DFT results

La3MnAlS7 (P63), ferromagnetic order / TM (remark: doubtful: it includes the strain energy of another functional's geometry) / energy of formation -1.86 eV per atom
CrSe (I-4m2) / AM05+SOC / net moment 0.00 μB per atom
Mn2Ni2Al7 (C2/m) / PET-OMat-S (machine-learned potential) / lowest optical phonon at the zone centre (negative if imaginary) 118.1 cm⁻¹
Ge7Si (P-4m2), -2.4% (001) biaxial strain, out-of-plane dimension fixed / r²SCAN / energy relative to the unstrained cell 16.27 meV/atom / mean in-plane stress, positive in tension -4.841 GPa
WPt5 (P4/mmm) / MACE-MPA-0 (machine-learned potential) / volume 15.7 Å³ per atom
Sn2GeSe6 (R-3) / DFT-LDA (remark: doubtful: the gap is so narrow that the bands may be inverted) / mean electron mass 0.30 electron masses
Ti5CoZn4 (P4/mmm) / GGA-PBEsol (remark: without LO-TO splitting) / top optical phonon 294 cm⁻¹
FeGaI6 (Cm), pressurized to 1 GPa / MACE-MPA-0+D3(BJ) (machine-learned potential) / volume 36.9 Å³ per atom
HfCu4Cd (F-43m) / r²SCAN / volume 14.1 Å³ per atom
Cu2FeGeSe4 (Pmn21) / HSE (remark: not the ground state) / calculated band gap 1.09 eV
C10H24N2O4 (C2/m) / HSE06+D3(BJ) (remark: doubtful) / hole mass (harmonic mean over directions) 4.851 m_e
HfSn3S4Se2Te2 (Cm), -2.4% isotropic strain within the (001) plane / r²SCAN+D3(BJ) / longest distance from Sn to its first shell of neighbours 2.894 Å / strain normal to the (001) plane 1.312 %
TiPt4Al3 (P4/mmm) / mBEEF / density of states within about 0.2 eV of the Fermi level 0.442 states/eV per atom
NbW2S5Te (Cm) / rev-vdW-DF2 / energy of formation -0.89 eV per atom
InAl3As2P2 (P3m1) / HSE / calculated band gap 2.24 eV
CH6N3O4Re (P-1), at 6 GPa / DD-RSH-CAM+SOC / calculated band gap 5.94 eV